wurtzite AlN in P63mc, Y on Al's site next to Zn on Al's site, charge +1, spin 1, about C1 symmetry, nucleus: Al with 4 N at 1.87 to 1.91 Å, 4.61 Å from the atom with the most spin; DD-PBE0 on HSE06 geometries (remark: the isotropic part lacks core polarization); isotropic ²⁷Al hyperfine coupling a -12.2 MHz; axial ²⁷Al hyperfine coupling b (A∥ = a + 2b) 0.55 MHz